Calculated properties

A Zn atom (bonded to 3 O at 1.84 to 1.95 Å) in amorphous InGaZnO4 of low density (5.24 g/cm³) (defect-free, quenched sample 5) was studied in LAK on r2SCAN geometries (remark: such values missed their lab check; a learned potential made the glass), where its ⁶⁷Zn quadrupolar coupling constant C_Q equals 52.3 MHz.